- Zr6NO (P-31c): PBEsol density of states within about 0.4 eV of the Fermi level 0.712 states/eV per atom
- tetragonal HfNbO4 (P-421m, no. 113), P at the O position (next to 2 Hf and 1 Nb), 1 in 16: PBEsol density of states within about 0.4 eV of the Fermi level 0.459 states/eV per atom